{"formula": "GeVTe3", "sg": "R-3, rhombohedral", "xc": "DFT-HSE06", "remark": "doubtful: it includes the strain energy of another functional's geometry", "formation energy [eV/atom]": -0.46}